Computed values

crystal & symmetry & case & functional & shortest wavelength at which a waveguide's dispersion is anomalous [nm] \\
\hline
hexagonal Sn3SrO4 & P-62c & - & MPB, on r2SCAN with the gap of HSE06 & 891 \\
orthorhombic Ti2YLiO6 & Pmc21 & - & MPB, on r2SCAN with the gap of HSE06 & 625 \\
schiavinatoite (NbBO4) & - & gap: G0W0 & MPB, on r2SCAN with the gap of G0W0@r2SCAN & 552 \\
tetragonal TaBO4 & I41/a & - & MPB, on r2SCAN with the gap of HSE06 & 551 \\
LaB3O6 & R3 & - & MPB, on r2SCAN with the gap of HSE06 & 479 \\
trigonal AgLuP2S6 & P-31c & - & MPB, on r2SCAN with the gap of HSE06 & 653 \\
tetragonal TiCaLi2O4 & I-42m & - & MPB, on r2SCAN with the gap of HSE06 & 632 \\
reidite-type HfSiO4 & - & - & MPB, on r2SCAN with the gap of HSE06 & 489 \\
NaSiB6 & Imma & - & MPB, on r2SCAN+rVV10 with the gap of HSE06 & 579 \\
Ga2Al3B3O12 & P21/c & - & MPB, on r2SCAN with the gap of HSE06 & 500 \\
monoclinic TiThMgBaO6 & Pc & - & MPB, on r2SCAN with the gap of HSE06 & 599 \\
BaLaScTiO6 & R3 & gap: G0W0 & MPB, on r2SCAN with the gap of G0W0@r2SCAN & 577 \\